Simulation summary

ZnGaPS (R3m) by the study of doping limits (r²SCAN+rVV10, against HSE06's band edges) => E_CBM − E_pin for n-type doping 0.72 eV